First-principles data

Task: estimate the DFT-HSE06 result for Mo2 Ni1 Ru1 [Pmm2].
Answer: N(E) within ~0.2 eV of E<sub>F</sub> 0.723 states/eV per atom, Fermi-surface average of v<sub>F</sub> 4.304 10⁵ m/s and structural energy difference relative to the P4/mmm form 91.79 meV per atom

Task: estimate the r2SCAN+rVV10 result for C1 Ga2 Re2 Y1 [P4/mmm] (on the lattice of YMn2Ga2C).
Answer: N(E) within ~0.2 eV of E<sub>F</sub> 0.416 states/eV per atom

Task: estimate the rev-vdW-DF2 result for Mn [R-3m] (at 10 GPa).
Answer: N(E) within ~0.2 eV of E<sub>F</sub> 1.385 states/eV per atom and Fermi-surface average of v<sub>F</sub> 3.014 10⁵ m/s

Task: estimate the rSCAN result for LaAuZn2Ge [Imm2].
Answer: N(E) within ~0.2 eV of E<sub>F</sub> 0.331 states/eV per atom

Task: estimate the DFT-r2SCAN result for As1 Ba1 Pt2 [I-42d] (at 0.5 GPa) (remark: doubtful).
Answer: N(E) within ~0.2 eV of E<sub>F</sub> 0.273 states/eV per atom

Q: What does r2SCAN-L give for C2 Si1 W1 [R3m]?
A: The N(E) within ~0.2 eV of E<sub>F</sub> is 0.397 states/eV per atom and the Fermi-surface average of v<sub>F</sub> is 3.384 10⁵ m/s.

Q: What does DFT-r2SCAN give for Ta1 Zr2 [I4/mmm]?
A: The N(E) within ~0.2 eV of E<sub>F</sub> is 1.392 states/eV per atom, the direction-averaged Drude plasma frequency is 4.925 eV, the intraband plasma frequency ω<sub>p</sub> (E ∥ ab) is 4.955 eV, the c-axis Drude plasma frequency is 4.864 eV, the direction-averaged ρλ is 8.278 10⁻¹⁶ Ω m² and the (ρλ)_ab is 8.451 10⁻¹⁶ Ω m².

Task: estimate the DFT-HSE06 result for Ca2FeCo3Si2P2 [C2] (+2.4% biaxial strain in the (001) plane, other dimensions held).
Answer: N(E) within ~0.2 eV of E<sub>F</sub> 0.216 states/eV per atom, strain-induced change in total energy 14.24 meV per atom and average in-plane normal stress (+ tensile, − compressive) 6.328 GPa

Q: What does optB88-vdW give for Ag2 Ti1 [P6/mmm]?
A: The N(E) within ~0.2 eV of E<sub>F</sub> is 0.916 states/eV per atom and the Fermi-surface average of v<sub>F</sub> is 3.621 10⁵ m/s.

Q: What does DFT-HSE06 give for Rh5 Sn3 [Cmmm]?
A: The N(E) within ~0.2 eV of E<sub>F</sub> is 0.385 states/eV per atom.

Task: estimate the AM05 result for Ca1 Co1 Ge1 Si2 [I4mm].
Answer: N(E) within ~0.2 eV of E<sub>F</sub> 0.376 states/eV per atom

Task: estimate the DFT-PBEsol result for Cu1 Pt4 Ta3 [Pmmm].
Answer: N(E) within ~0.2 eV of E<sub>F</sub> 0.576 states/eV per atom, Voigt–Reuss–Hill shear modulus 102.7 GPa, isotropic Young's modulus in the Voigt–Reuss–Hill (VRH) scheme 272.1 GPa, Voigt-Reuss-Hill Poisson ratio ν<sub>VRH</sub> 0.325, longitudinal acoustic velocity (polycrystalline average) 4.593 km s⁻¹ and aggregate shear-wave velocity V<sub>S</sub> 2.339 km s⁻¹

Task: estimate the DFT (LDA) result for La1 N2 Ti1 [P4/mmm].
Answer: N(E) within ~0.2 eV of E<sub>F</sub> 0.505 states/eV per atom and Fermi-surface average of v<sub>F</sub> 2.759 10⁵ m/s

Task: estimate the SCAN result for Ag1 Cu1 [Pm-3m] (on the lattice of PdCu).
Answer: N(E) within ~0.2 eV of E<sub>F</sub> 0.257 states/eV per atom and Fermi-surface average of v<sub>F</sub> 13.62 10⁵ m/s

Q: What does DFT-HSE06 give for Ag1 Ga3 Sr2 [Pmm2]?
A: The N(E) within ~0.2 eV of E<sub>F</sub> is 0.514 states/eV per atom.

Task: estimate the r2SCAN-L result for As1 C2 In1 Ti4 [P-6m2].
Answer: N(E) within ~0.2 eV of E<sub>F</sub> 0.530 states/eV per atom